Simulation summary

formula	system	functional	remark	result
hydrogen interstitial defect in amorphous In-Ga-Zn oxide of metal composition In:Ga:Zn = 3:1:2	168-atom cell, configuration 3	HSE06 + transition-state theory with r2SCAN prefactors	a learned potential made the glass; the activation energy is too high, to judge by measurements; corrected for the glass's own relaxation	log10 of the defect's diffusivity in cm²/s (charge +1, at 100 °C) -18.3; log10 of the defect's diffusivity in cm²/s (charge +1, at 200 °C) -14.6; log10 of the defect's diffusivity in cm²/s (charge +1, at 300 °C) -12.2; log10 of the defect's diffusivity in cm²/s (charge +1, at 400 °C) -10.6
reaction NiCp(NO)* → Ni(Cp)* + NO* on Ni-terminated δ-Ni2Si(100) (axes b < a < c) precovered with 22.9 Ni per nm²	periodic surface cell of 1.05 square nanometres	harmonic transition-state theory on r2SCAN+rVV10//rev-vdW-DF2	the same calculation in rev-vdW-DF2 missed its lab check on clean surfaces' barriers; the barrier may be too high, as the path starts above the reactants' lowest state; may include the slab's own magnetism; the program warned about an electronic state; only an estimate, as no saddle converged; may be too fast, as any rise to the separated fragments isn't counted	log10 of the reaction probability per collision from the gas (300 °C) 0.0